First-principles data

We ran GGA-PBEsol on NbMo3As4 (#6) (+1% (001) biaxial strain) and found that its electronic density of states near the Fermi level (within about 0.2 eV) is 0.570 states/eV per atom, its energy difference ΔE with respect to the unstrained lattice is 1.980 meV per atom and its average in-plane stress (tensile positive) is 2.011 GPa.
We ran SevenNet-l3i5 (machine-learned potential) on Li2Au2Sn2Sb3As (#42) (remark: without LO-TO splitting) and found that its highest phonon wavenumber at q = 0 (without LO–TO splitting) is 241 1/cm.
When CdAs (Pbca) is calculated with PET-MAD-S 1.6 (machine-learned potential), the formation enthalpy is -0.2 eV per atom.
We ran GGA-PBE on NaBiO2 (R-3m) (+3% biaxial strain in the (10-10) plane) and found that its perpendicular strain ε⊥ along the (10-10) normal is -1.714 %.
When PtCu3Al6 (#6) is calculated with DFT-LDA, the electronic density of states near the Fermi level (within about 0.2 eV) is 0.267 states/eV per atom.
When Cu2Co2AsSb (#99) is calculated with GGA-PBE, the electronic density of states near the Fermi level (within about 0.2 eV) is 0.763 states/eV per atom, the near-EF spin polarization is 18.16 % and the maximum local spin moment is 0.241 Bohr magnetons.
When Co11Pd3 (P3m1) is calculated with EAM (force field), the Voigt–Reuss–Hill shear modulus is 57.19 GPa, the isotropic Young's modulus in the Voigt–Reuss–Hill (VRH) scheme is 155.1 GPa, the elastic modulus C11 is 257.9 GPa, the elastic modulus C12 is 158.0 GPa, the elastic modulus C13 is 122.8 GPa and the elastic modulus C33 is 290.5 GPa.
We ran MACE-MPA-0+D3(BJ) (machine-learned potential) on AgSe2NbO7 (#63) and found that its formation enthalpy is -1.4 eV per atom.
We ran GGA-PBEsol on CrGa4 (#229) and found that its ρ is 6.323 g/cc, its average nearest-neighbor distance is 2.416 angstrom, its a-axis lattice constant is 5.581 angstrom and its ⟨d⟩ from the Cr site to its 8 NNs is 2.416 angstrom. When it is measured, a = 5.64 Å (PtHg4 type).
When RuMoN (#129) is calculated with GGA-PBEsol, the formation enthalpy is 0.2 eV per atom.
When Ge5Si3 (#156) (+2.4% (0001) biaxial strain) is calculated with r²SCAN, the perpendicular strain ε⊥ along the (0001) normal is -0.652 %.
When BiMn2ScO6 (#146) is calculated with GGA-PBE, the maximum local spin moment is 3.973 Bohr magnetons.
We ran r²SCAN on Y2Sc2AlInAs6 (P2/m) and found that its ⟨d⟩ from the As site to its 6 NNs is 2.810 angstrom.
We ran DFT-LDA on In2AsBi (#115) and found that its electronic density of states near the Fermi level (within about 0.2 eV) is 0.441 states/eV per atom and its average electron speed at the Fermi level is 9.414 10⁵ m/s.
When MoVS2Se2 (P3m1) is calculated with PBE+D3(BJ), the a-axis lattice constant is 3.214 angstrom, the lattice parameter c is 24.28 angstrom, the ρ is 5.641 g/cc and the average nearest-neighbor distance is 2.425 angstrom.
When NiAs-type nickel bismuthide (-1.6% (11-20) biaxial strain) is calculated with MACE-MPA-0 (machine-learned potential), the volume is 20 A^3/atom.